Computed values

We ran r²SCAN+D3(BJ) on Ti7C3N4 (space group R-3m) and found that its ΔH$_{f}$ is -1.65 eV/atom.

We ran r²SCAN on La4Pt3Zn (space group Pmm2) and found that its density of electronic states g(E) within roughly 0.4 eV on either side of the Fermi level is 0.776 states/eV per atom.

When Co$_{3}$Al$_{4}$ (space group #166) is calculated with HSE, the density of electronic states g(E) within roughly 0.2 eV on either side of the Fermi level is 0.516 states/eV per atom.

We ran r²SCAN+rVV10 on a two-dimensional crystal of Hf$_{3}$SnSe$_{6}$Te$_{2}$ (remark: doubtful) and found that its WF is 5.58 eV.

We ran HSE on the Ir$_\text{Cr}$ defect in rock-salt CrN (substitution level 1/16) (remark: not the ground state) and found that its substitution energy is 3.04 eV.

When the (100) facet of ZrTa$_{2}$N (space group #129) (6.6 Å thick) is calculated with r²SCAN, the surface energy is 2.71 J/m2.

When Ni2Ge (space group P63/mmc) is calculated with PBEsol+DMFT, the largest persistent d-electron local moment in the paramagnet is 0.090 Bohr magnetons and the largest instantaneous d-electron local moment is 0.995 Bohr magnetons.

We ran rVV10 on a sheet of Sb2SSeI2 (space group Pm) (1 layer) (remark: doubtful) and found that its IP is 5.88 eV.

We ran DFT-LDA on the (100) surface of InGa4Sb5 (space group I-4) (19.6 Å film) and found that its IP is 4.72 eV.

When the Zr$_\text{Hf}$ defect in Hf$_{3}$N (space group #167) (substitution level 1/24) is calculated with HSE, the substitution energy is -0.03 eV.

When the (010) facet of Ba$_{2}$Cu$_{2}$HfS$_{5}$ (space group #12) (7.8 Å thick) is calculated with HISS, the electron affinity is 2.45 eV.

When AgCu$_{2}$Al$_{4}$ (space group #107) is calculated with GGA-PBEsol, the volume is 14.6 Å3/atom.

When a two-dimensional crystal of 4Hb-TaS$_{2}$ (space group #194) (1 layer thick) is calculated with DFT-LDA, the density of electronic states g(E) within roughly 0.2 eV on either side of the Fermi level is 0.542 states/eV per atom.

When NiCO$_{5}$ (space group #1) is calculated with DFT-LDA, the maximum local spin moment is 0.000 Bohr magnetons.

We ran HSE on the (0001) surface of MnAu3 (space group P63/mmc) (7.0 Å film) (remark: not the ground state; doubtful) and found that its density of electronic states g(E) within roughly 0.2 eV on either side of the Fermi level is 0.192 states/eV per atom and its degree of spin polarisation around E$_{F}$ is -37.17 %.

We ran r²SCAN on the neutral Si$_\text{Ni}$ defect in ScRuNiSi$_{2}$ (space group #119) (supercell of 25 atoms) and found that its average outward relaxation of the first-neighbor shell around the defect is 0.143 Å and its maximum host-atom displacement is 0.148 Å.

When the neutral Ba$_\text{Tl}$ defect (site 2 of 2) in BaSrTl$_{2}$I$_{6}$ (space group #146) (supercell of 30 atoms) is calculated with r²SCAN, the cell spin magnetic moment is 1 Bohr magnetons and the maximum local spin moment is 0.343 Bohr magnetons.

When the (11$\bar{2}$0) facet of V$_{4}$W (space group #166) (8.5 Å thick) is calculated with mTASK, the WF is 4.50 eV.

When the (100) surface of LaIr2Ga2 (space group P4/nmm) (6.4 Å film) is calculated with GGA-PBEsol, the density of electronic states g(E) within roughly 0.2 eV on either side of the Fermi level is 0.554 states/eV per atom.

When Na$_{3}$Cu$_{3}$P$_{2}$S$_{8}$ (space group #1) is calculated with HSEsol, the calculated band-gap energy is 3.08 eV.

We ran GGA-PBEsol on In substituting for Sn in RhSn2 (space group I4/mcm) (1 in 16) and found that its density of electronic states g(E) within roughly 0.4 eV on either side of the Fermi level is 0.394 states/eV per atom.

When the (100) facet of BaInGa$_{2}$Ge (space group #5) (4.8 Å thick) is calculated with HISS+SOC, the WF is 3.81 eV.

When the neutral V$_\text{P}$ defect (site 2 of 2) in InGa$_{4}$P$_{3}$As$_{2}$ (space group #119) (30-atom supercell, referenced to the pure elements) is calculated with r²SCAN, the formation energy is 3.97 eV.

When Ge3SiC (space group Cm) is calculated with HSE (remark: doubtful), the calculated direct band gap is 0.671 eV.